* diamond cubic Si (space group Fd-3m, cubic), (In(Si) + C(i)) complex, charge 0, spin 1/2, about Cs symmetry, nucleus: Si with 4 Si at 2.32 to 2.36 Å, 3.36 Å from the atom with the most spin, mean of 2 alike: PBEsol on HSE06 geometries (remark: sensitive to the k-mesh; the isotropic part lacks core polarization) A_iso(²⁹Si) -33.8 MHz, ²⁹Si anisotropic HFCC A_aniso (A∥ = A_iso + 2A_aniso) -1.97 MHz